DFT results

Hf<sub>2</sub>ZrPd<sub>9</sub> in P4/mmm by optB86b-vdW (remark: doubtful: the average over energy may be far from the value at the Fermi level itself, and can even change the other way) -> average DOS within approximately ±0.4 eV of the Fermi level 0.661 states/eV per atom
Mg<sub>8</sub>Au<sub>3</sub>Bi<sub>2</sub> in Cmmm, neutral Au vacancy (12-fold site), 26 atoms/cell by mBEEF (remark: doubtful) -> average DOS within approximately ±0.4 eV of the Fermi level 0.300 states/eV per atom